Relaxed structures from a DFT study of CH3CN adsorbed on Si-terminated CoSi2(111) precovered with 2.7 Co per nm²

They can include metastable forms and reference structures, such as a clean host or a free molecule. Learned potentials proposed many of the starting structures, and made any amorphous part.

A slab (C2Co39H3NSi72, net moment 1.5 μB), relaxed in rev-vdW-DF2 with the first 54 atoms held:
117
Lattice="11.3475 0 0 -5.6737 9.8272 0 0 0 30" pbc="T T F"
Si 0 2.184 6
Si 3.783 2.184 6
Si 7.565 2.184 6
Si -1.891 5.46 6
Si 1.891 5.46 6
Si 5.674 5.46 6
Si -3.782 8.735 6
Si 0 8.735 6
Si 3.783 8.735 6
Co 1.891 1.092 6.772
Co 5.674 1.092 6.772
Co 9.456 1.092 6.772
Co 0 4.368 6.772
Co 3.783 4.368 6.772
Co 7.565 4.368 6.772
Co -1.891 7.643 6.772
Co 1.891 7.643 6.772
Co 5.674 7.643 6.772
Si 0 0 7.544
Si 3.783 0 7.544
Si 7.565 0 7.544
Si -1.891 3.276 7.544
Si 1.891 3.276 7.544
Si 5.674 3.276 7.544
Si -3.783 6.552 7.544
Si 0 6.552 7.544
Si 3.783 6.552 7.544
Si 1.891 1.092 9.088
Si 5.674 1.092 9.088
Si 9.456 1.092 9.088
Si 0 4.368 9.088
Si 3.783 4.368 9.088
Si 7.565 4.368 9.088
Si -1.891 7.643 9.088
Si 1.891 7.643 9.088
Si 5.674 7.643 9.088
Co 0 0 9.861
Co 3.783 0 9.861
Co 7.565 0 9.861
Co -1.891 3.276 9.861
Co 1.891 3.276 9.861
Co 5.674 3.276 9.861
Co -3.783 6.552 9.861
Co 0 6.552 9.861
Co 3.783 6.552 9.861
Si 0 2.184 10.633
Si 3.783 2.184 10.633
Si 7.565 2.184 10.633
Si -1.891 5.46 10.633
Si 1.891 5.46 10.633
Si 5.674 5.46 10.633
Si -3.782 8.735 10.633
Si 0 8.735 10.633
Si 3.783 8.735 10.633
Si -1.868 3.262 12.205
Si 1.913 3.251 12.183
Si 5.7 3.258 12.186
Si -3.753 6.537 12.186
Si 0.021 6.533 12.185
Si 3.809 6.536 12.19
Si -5.642 9.821 12.183
Si -1.863 9.811 12.168
Si 1.918 9.818 12.185
Co 3.802 2.159 12.936
Co 1.904 5.429 12.93
Co 5.707 5.44 12.938
Co -3.751 8.73 12.936
Co 0.017 8.726 12.939
Co 3.816 8.74 12.93
Co 0.026 2.169 12.967
Co 7.58 2.171 12.963
Co -1.872 5.454 12.963
Si 1.896 1.089 13.749
Si 5.703 1.078 13.743
Si 9.471 1.089 13.744
Si 0.01 4.356 13.744
Si 3.802 4.368 13.716
Si 7.59 4.354 13.74
Si -1.865 7.625 13.743
Si 1.921 7.626 13.686
Si 5.683 7.626 13.716
Si 3.797 2.16 15.149
Si -3.755 8.735 15.149
Si 1.92 5.436 15.242
Si 0.022 8.723 15.189
Si 3.817 8.722 15.242
Si 7.55 2.147 15.287
Si 0.058 2.151 15.287
Si 5.696 5.447 15.254
Si -1.867 5.491 15.287
Co 3.812 4.357 16.027
Co 1.929 7.622 15.963
Co 5.697 7.623 16.027
Co 5.655 1.05 16.075
Co 1.938 1.065 16.1
Co 9.478 1.084 16.064
Co 0.018 4.353 16.065
Co 7.593 4.352 16.058
Co -1.864 7.681 16.075
Si 3.799 6.542 16.62
Si -1.871 3.264 16.684
Si 1.877 3.32 16.811
Si 5.733 3.301 16.806
Si 0.045 6.51 16.756
Si 7.572 6.488 16.806
Si 1.949 9.809 16.755
Si 5.628 9.818 16.811
Si -1.824 9.788 17.248
Co 3.799 2.228 17.346
Co -3.812 8.7 17.346
Co 0.121 8.666 17.524
N 0.383 8.52 19.336
C 0.595 8.403 20.475
C 0.873 8.251 21.886
H 1.92 8.512 22.099
H 0.702 7.21 22.2
H 0.221 8.907 22.481

A slab (C2Co39H3NSi72, net moment 1.4 μB), relaxed in rev-vdW-DF2 with the first 54 atoms held:
117
Lattice="11.3475 0 0 -5.6737 9.8272 0 0 0 30" pbc="T T F"
Si 0 2.184 6
Si 3.783 2.184 6
Si 7.565 2.184 6
Si -1.891 5.46 6
Si 1.891 5.46 6
Si 5.674 5.46 6
Si -3.782 8.735 6
Si 0 8.735 6
Si 3.783 8.735 6
Co 1.891 1.092 6.772
Co 5.674 1.092 6.772
Co 9.456 1.092 6.772
Co 0 4.368 6.772
Co 3.783 4.368 6.772
Co 7.565 4.368 6.772
Co -1.891 7.643 6.772
Co 1.891 7.643 6.772
Co 5.674 7.643 6.772
Si 0 0 7.544
Si 3.783 0 7.544
Si 7.565 0 7.544
Si -1.891 3.276 7.544
Si 1.891 3.276 7.544
Si 5.674 3.276 7.544
Si -3.783 6.552 7.544
Si 0 6.552 7.544
Si 3.783 6.552 7.544
Si 1.891 1.092 9.088
Si 5.674 1.092 9.088
Si 9.456 1.092 9.088
Si 0 4.368 9.088
Si 3.783 4.368 9.088
Si 7.565 4.368 9.088
Si -1.891 7.643 9.088
Si 1.891 7.643 9.088
Si 5.674 7.643 9.088
Co 0 0 9.861
Co 3.783 0 9.861
Co 7.565 0 9.861
Co -1.891 3.276 9.861
Co 1.891 3.276 9.861
Co 5.674 3.276 9.861
Co -3.783 6.552 9.861
Co 0 6.552 9.861
Co 3.783 6.552 9.861
Si 0 2.184 10.633
Si 3.783 2.184 10.633
Si 7.565 2.184 10.633
Si -1.891 5.46 10.633
Si 1.891 5.46 10.633
Si 5.674 5.46 10.633
Si -3.782 8.735 10.633
Si 0 8.735 10.633
Si 3.783 8.735 10.633
Si -1.867 3.263 12.204
Si 1.915 3.262 12.184
Si 5.697 3.262 12.185
Si -3.751 6.542 12.186
Si 0.019 6.54 12.187
Si 3.806 6.541 12.189
Si -5.643 9.819 12.182
Si -1.867 9.809 12.169
Si 1.911 9.818 12.183
Co 3.801 2.152 12.927
Co 1.899 5.448 12.942
Co 5.707 5.45 12.94
Co -3.752 8.733 12.941
Co 0.012 8.73 12.94
Co 3.805 8.741 12.932
Co 0.029 2.168 12.962
Co 7.577 2.167 12.958
Co -1.869 5.454 12.964
Si 5.69 1.095 13.749
Si 9.472 1.089 13.731
Si 0.014 4.356 13.746
Si 3.8 4.362 13.693
Si 7.585 4.355 13.742
Si 1.925 7.633 13.723
Si 5.676 7.633 13.726
Si 1.909 1.095 13.755
Si -1.873 7.622 13.751
Si 3.803 2.201 15.173
Si -3.765 8.722 15.159
Si 0.022 8.721 15.16
Si 3.805 8.752 15.232
Si 7.564 2.15 15.269
Si 0.048 2.151 15.27
Si -1.868 5.498 15.29
Si 1.926 5.483 15.252
Si 5.684 5.484 15.25
Co 3.806 4.368 15.98
Co 1.942 7.641 16.034
Co 5.668 7.639 16.04
Co 1.977 1.076 16.111
Co 5.633 1.08 16.104
Co 9.479 1.1 16.051
Co 0.023 4.373 16.064
Co 7.586 4.375 16.059
Co -1.873 7.666 16.091
Si 1.798 3.238 16.75
Si 5.807 3.239 16.745
Si -1.873 3.282 16.69
Si 7.631 0.012 16.799
Si 11.317 0.012 16.803
Si 0.055 6.509 16.811
Si 7.546 6.505 16.816
Si 3.803 6.609 16.802
Si 3.805 0.074 17.229
Co -3.799 8.713 17.362
Co 0.052 8.716 17.361
Co 3.801 2.461 17.478
N 3.806 5.198 17.83
C 3.805 4.08 18.472
C 3.812 3.996 19.979
H 3.704 2.962 20.331
H 4.764 4.401 20.357
H 2.99 4.606 20.385

A slab (C2Co39H3NSi72), relaxed in rev-vdW-DF2 with the first 54 atoms held:
117
Lattice="11.3475 0 0 -5.6737 9.8272 0 0 0 30" pbc="T T F"
Si 0 2.184 6
Si 3.783 2.184 6
Si 7.565 2.184 6
Si -1.891 5.46 6
Si 1.891 5.46 6
Si 5.674 5.46 6
Si -3.782 8.735 6
Si 0 8.735 6
Si 3.783 8.735 6
Co 1.891 1.092 6.772
Co 5.674 1.092 6.772
Co 9.456 1.092 6.772
Co 0 4.368 6.772
Co 3.783 4.368 6.772
Co 7.565 4.368 6.772
Co -1.891 7.643 6.772
Co 1.891 7.643 6.772
Co 5.674 7.643 6.772
Si 0 0 7.544
Si 3.783 0 7.544
Si 7.565 0 7.544
Si -1.891 3.276 7.544
Si 1.891 3.276 7.544
Si 5.674 3.276 7.544
Si -3.783 6.552 7.544
Si 0 6.552 7.544
Si 3.783 6.552 7.544
Si 1.891 1.092 9.088
Si 5.674 1.092 9.088
Si 9.456 1.092 9.088
Si 0 4.368 9.088
Si 3.783 4.368 9.088
Si 7.565 4.368 9.088
Si -1.891 7.643 9.088
Si 1.891 7.643 9.088
Si 5.674 7.643 9.088
Co 0 0 9.861
Co 3.783 0 9.861
Co 7.565 0 9.861
Co -1.891 3.276 9.861
Co 1.891 3.276 9.861
Co 5.674 3.276 9.861
Co -3.783 6.552 9.861
Co 0 6.552 9.861
Co 3.783 6.552 9.861
Si 0 2.184 10.633
Si 3.783 2.184 10.633
Si 7.565 2.184 10.633
Si -1.891 5.46 10.633
Si 1.891 5.46 10.633
Si 5.674 5.46 10.633
Si -3.782 8.735 10.633
Si 0 8.735 10.633
Si 3.783 8.735 10.633
Si -1.869 3.265 12.207
Si 1.916 3.253 12.186
Si 5.701 3.261 12.188
Si -3.755 6.53 12.189
Si 0.021 6.535 12.186
Si 3.808 6.535 12.191
Si -5.643 9.817 12.186
Si -1.866 9.81 12.17
Si 1.914 9.821 12.187
Co 3.807 2.16 12.932
Co 1.901 5.434 12.933
Co 5.703 5.44 12.938
Co -3.753 8.721 12.929
Co 0.016 8.726 12.937
Co 3.806 8.739 12.929
Co 0.027 2.169 12.964
Co 7.577 2.17 12.964
Co -1.868 5.457 12.966
Si 1.907 1.078 13.722
Si 9.472 1.091 13.734
Si 0.009 4.355 13.74
Si 3.799 4.362 13.715
Si 7.59 4.358 13.749
Si 1.927 7.621 13.705
Si 5.685 7.63 13.709
Si 5.695 1.092 13.752
Si -1.88 7.626 13.752
Si 0.018 8.734 15.147
Si 3.804 2.17 15.173
Si 1.923 5.449 15.246
Si -3.762 8.707 15.172
Si 3.802 8.713 15.238
Si 0.058 2.152 15.283
Si 7.546 2.165 15.288
Si 5.695 5.447 15.259
Si -1.873 5.494 15.292
Co 1.96 1.033 16.023
Co 9.467 1.092 16.046
Co 3.803 4.347 16.022
Co 1.937 7.616 16.006
Co 5.701 7.637 16.014
Co 5.667 1.081 16.098
Co 0.018 4.356 16.054
Co 7.592 4.362 16.067
Co -1.881 7.672 16.097
Si 3.818 6.532 16.637
Si -1.869 3.268 16.686
Si 5.607 9.813 16.741
Si 7.648 0.003 16.805
Si 1.877 3.319 16.77
Si 5.704 3.315 16.791
Si 0.035 6.479 16.817
Si 7.553 6.525 16.786
Si -1.807 9.795 17.234
Co 0.114 8.671 17.325
Co 3.725 2.211 17.455
Co -3.853 8.804 17.479
N 2.396 0.028 18.822
C 3.025 1.153 18.885
H 3.869 2.826 19.995
C 3.341 1.878 20.175
H 2.4 2.095 20.704
H 3.973 1.241 20.812

A slab (C2Co39H3NSi72, net moment 1.3 μB), relaxed in rev-vdW-DF2 with the first 54 atoms held:
117
Lattice="11.3475 0 0 -5.6737 9.8272 0 0 0 30" pbc="T T F"
Si 0 2.184 6
Si 3.783 2.184 6
Si 7.565 2.184 6
Si -1.891 5.46 6
Si 1.891 5.46 6
Si 5.674 5.46 6
Si -3.782 8.735 6
Si 0 8.735 6
Si 3.783 8.735 6
Co 1.891 1.092 6.772
Co 5.674 1.092 6.772
Co 9.456 1.092 6.772
Co 0 4.368 6.772
Co 3.783 4.368 6.772
Co 7.565 4.368 6.772
Co -1.891 7.643 6.772
Co 1.891 7.643 6.772
Co 5.674 7.643 6.772
Si 0 0 7.544
Si 3.783 0 7.544
Si 7.565 0 7.544
Si -1.891 3.276 7.544
Si 1.891 3.276 7.544
Si 5.674 3.276 7.544
Si -3.783 6.552 7.544
Si 0 6.552 7.544
Si 3.783 6.552 7.544
Si 1.891 1.092 9.088
Si 5.674 1.092 9.088
Si 9.456 1.092 9.088
Si 0 4.368 9.088
Si 3.783 4.368 9.088
Si 7.565 4.368 9.088
Si -1.891 7.643 9.088
Si 1.891 7.643 9.088
Si 5.674 7.643 9.088
Co 0 0 9.861
Co 3.783 0 9.861
Co 7.565 0 9.861
Co -1.891 3.276 9.861
Co 1.891 3.276 9.861
Co 5.674 3.276 9.861
Co -3.783 6.552 9.861
Co 0 6.552 9.861
Co 3.783 6.552 9.861
Si 0 2.184 10.633
Si 3.783 2.184 10.633
Si 7.565 2.184 10.633
Si -1.891 5.46 10.633
Si 1.891 5.46 10.633
Si 5.674 5.46 10.633
Si -3.782 8.735 10.633
Si 0 8.735 10.633
Si 3.783 8.735 10.633
Si -1.866 3.26 12.205
Si 1.912 3.26 12.184
Si 5.705 3.261 12.185
Si -3.747 6.537 12.184
Si 0.017 6.538 12.185
Si 3.808 6.54 12.191
Si -5.644 9.818 12.186
Si -1.865 9.817 12.168
Si 1.914 9.817 12.187
Co 3.804 2.164 12.94
Co 1.895 5.447 12.93
Co 5.714 5.45 12.931
Co -3.749 8.727 12.937
Co 0.013 8.726 12.935
Co 3.806 8.74 12.935
Co 0.027 2.166 12.966
Co 7.583 2.165 12.963
Co -1.867 5.451 12.965
Si 1.908 1.092 13.745
Si 5.697 1.09 13.742
Si 9.475 1.09 13.743
Si 0.014 4.351 13.746
Si 3.8 4.37 13.689
Si 7.589 4.35 13.741
Si -1.871 7.617 13.747
Si 1.922 7.63 13.713
Si 5.681 7.632 13.715
Si -3.746 8.723 15.149
Si 0.007 8.722 15.15
Si 3.806 2.176 15.187
Si 1.91 5.455 15.242
Si 5.703 5.455 15.246
Si 3.808 8.721 15.249
Si 0.065 2.148 15.287
Si 7.552 2.147 15.287
Si -1.866 5.484 15.289
Co 3.807 4.37 15.968
Co 1.923 7.634 16.022
Co 5.691 7.633 16.026
Co 1.968 1.059 16.077
Co 5.65 1.062 16.075
Co 9.484 1.084 16.06
Co 0.023 4.348 16.067
Co 7.593 4.348 16.061
Co -1.87 7.652 16.097
Si 3.804 6.534 16.62
Si -1.871 3.264 16.687
Si 7.637 0.004 16.801
Si 11.321 0.003 16.803
Si 1.9 3.299 16.76
Si 5.709 3.301 16.756
Si 0.052 6.484 16.805
Si 7.555 6.479 16.812
Si 3.806 0.03 17.254
Co -3.81 8.692 17.344
Co 0.071 8.697 17.345
Co 3.804 2.279 17.522
N 3.82 2.615 19.328
C 3.829 2.89 20.46
C 3.84 3.254 21.86
H 4.823 3.658 22.142
H 3.077 4.02 22.06
H 3.628 2.377 22.489

A slab (C2Co39H3NSi72), relaxed in rev-vdW-DF2 with the first 54 atoms held:
117
Lattice="11.3475 0 0 -5.6737 9.8272 0 0 0 30" pbc="T T F"
Si 0 2.184 6
Si 3.783 2.184 6
Si 7.565 2.184 6
Si -1.891 5.46 6
Si 1.891 5.46 6
Si 5.674 5.46 6
Si -3.782 8.735 6
Si 0 8.735 6
Si 3.783 8.735 6
Co 1.891 1.092 6.772
Co 5.674 1.092 6.772
Co 9.456 1.092 6.772
Co 0 4.368 6.772
Co 3.783 4.368 6.772
Co 7.565 4.368 6.772
Co -1.891 7.643 6.772
Co 1.891 7.643 6.772
Co 5.674 7.643 6.772
Si 0 0 7.544
Si 3.783 0 7.544
Si 7.565 0 7.544
Si -1.891 3.276 7.544
Si 1.891 3.276 7.544
Si 5.674 3.276 7.544
Si -3.783 6.552 7.544
Si 0 6.552 7.544
Si 3.783 6.552 7.544
Si 1.891 1.092 9.088
Si 5.674 1.092 9.088
Si 9.456 1.092 9.088
Si 0 4.368 9.088
Si 3.783 4.368 9.088
Si 7.565 4.368 9.088
Si -1.891 7.643 9.088
Si 1.891 7.643 9.088
Si 5.674 7.643 9.088
Co 0 0 9.861
Co 3.783 0 9.861
Co 7.565 0 9.861
Co -1.891 3.276 9.861
Co 1.891 3.276 9.861
Co 5.674 3.276 9.861
Co -3.783 6.552 9.861
Co 0 6.552 9.861
Co 3.783 6.552 9.861
Si 0 2.184 10.633
Si 3.783 2.184 10.633
Si 7.565 2.184 10.633
Si -1.891 5.46 10.633
Si 1.891 5.46 10.633
Si 5.674 5.46 10.633
Si -3.782 8.735 10.633
Si 0 8.735 10.633
Si 3.783 8.735 10.633
Si -1.873 3.263 12.196
Si 1.914 3.255 12.176
Si 5.698 3.273 12.185
Si -3.761 6.542 12.184
Si 0.019 6.546 12.176
Si 3.803 6.541 12.187
Si -5.657 9.813 12.182
Si -1.891 9.808 12.169
Si 1.915 9.809 12.19
Co 0.025 2.169 12.946
Co 3.802 2.163 12.933
Co 1.898 5.439 12.924
Co -1.867 5.459 12.943
Co -0.005 8.729 12.938
Co 7.579 2.167 12.952
Co 5.701 5.461 12.953
Co -3.781 8.72 12.969
Co 3.813 8.724 12.968
Si 1.893 1.087 13.737
Si 5.703 1.09 13.741
Si 9.474 1.091 13.74
Si 0.01 4.352 13.72
Si 3.797 4.373 13.711
Si 7.592 4.357 13.727
Si 1.906 7.626 13.708
Si -1.891 7.617 13.754
Si 5.671 7.623 13.795
Si 3.8 2.164 15.146
Si 0.047 2.184 15.244
Si 1.888 5.44 15.219
Si -1.838 5.458 15.241
Si -3.765 8.709 15.184
Si -0.034 8.738 15.154
Si 7.558 2.145 15.271
Si 5.702 5.448 15.255
Si 3.792 8.725 15.281
Co 7.592 4.338 16.032
Co 0.028 4.354 16.045
Co 3.811 4.374 16.015
Co 1.886 7.629 16.005
Co 1.925 1.059 16.075
Co 5.675 1.077 16.082
Co 9.476 1.09 16.055
Co -1.941 7.639 16.118
Co 5.613 7.588 16.249
Si 3.669 6.493 16.619
Si -1.868 3.272 16.689
Si 7.631 0.002 16.8
Si -0.037 0.111 16.781
Si 1.877 3.314 16.793
Si 5.733 3.314 16.809
Si -3.668 6.379 16.845
Si 0.005 6.484 16.81
Si -1.87 9.821 17.2
Co 3.803 2.246 17.335
Co 0.069 8.691 17.34
Co -3.877 8.792 17.415
N 6.579 7.132 18.025
C 5.747 8.161 18.178
H 4.136 9.179 19.181
C 4.85 8.363 19.36
H 4.291 7.434 19.561
H 5.454 8.613 20.246
